Task: estimate the GGA-PBEsol result for K2CdTiO4 (I-4, no. 82).
Answer: computed band gap Eg 2.99 eV

Q: What does MACE-MPA-0 (machine-learned potential) give for Sc2TiGaC (P4/mmm)?
A: The lowest zone-centre optic mode frequency (negative when imaginary) is 115.3 cm-1.

Q: What does M08-HX give for Ca2MgS3 (P-3m1, no. 164)?
A: The computed direct gap Eg,dir is 6.634 eV.

Q: What does GGA-PBEsol give for VRuPdAu (Pmmm, no. 47) (remark: without LO-TO splitting)?
A: The ω_max(Γ) is 224 cm-1.